Computed values

La6Rh3Pd (P21/m) by r²SCAN, for the best-conducting or the mean polarisation (remark: above a zero of ε1 at 1.83 eV that is too damped to count) -> energy of the lowest plasmon for the best-conducting or the mean polarisation 10.63 eV
PrSmS3 (#148) by BSE on r²SCAN -> linear dichroism of the S K edge 0.02 Mb, depth of the S K edge's first peak under the conduction band by the Bethe-Salpeter equation -2.9 eV
GePSe (Pnna) by HSE06+D3 -> calculated least direct gap 2.15 eV, density 4.46 g/cm³, energy above competing phases 19 meV/atom
AgIn3P2Te2 (#115) by HSE -> calculated least direct gap 0.73 eV